First-principles data

## gold, neutral vacancy, 27-atom host supercell, chemical potentials taken from the elemental phases
MACE-MPA-0 (machine-learned potential) results
formation enthalpy: 0.45 eV
measured: Au (Fm-3m): vacancy formation energy 0.95 eV (best value from quenching and positron annihilation)

## tetragonal Ge1 Si1 Ti2 Y2 (space group P4mm), Al on the Ge site, 1 of 4 replaced
PBE results
remark: doubtful: it includes the strain energy of another functional's geometry
energy of substitution: 1.55 eV

## ScSn2 (space group I41/amd), Hf substituting for Sc, 25% Hf
PBE results
length of lattice vector a: 4.249 Å
lattice constant c: 31.42 Å
mean distance between the dopant and its 12 nearest neighbours: 3.257 Å
volume change per atom: -0.699 %

## orthorhombic Ge3 Mg1 O6 Sn2 (space group Pmm2)
rVV10 results
V/N: 16.7 A^3/atom

## rhombohedral Hf1 N4 Ti1 Zr2 (space group R3m), neutral antisite Zr on the Ti sublattice, 32-atom simulation cell
PBEsol results
electronic density of states near the Fermi level (within about 0.4 eV): 0.326 states/eV per atom

## tetragonal ordered W0.5Mo0.5O3 (space group P4cc)
HSE06@PBE results
calculated largest energy gap near the Fermi level: 2.423 eV
calculated ε(lowest unoccupied) − ε(highest occupied): 2.423 eV

## MoMn (space group Cmmm), (100) surface, 6.2 Å film
PBE results
WF: 3.86 eV

## rhombohedral ordered Ta0.5Nb0.5C (space group R-3m), neutral antisite Ta on the Nb sublattice, 28-atom simulation cell
r²SCAN results
average outward breathing displacement of the defect's nearest neighbours: -0.021 Å
maximum host-atom displacement: 0.023 Å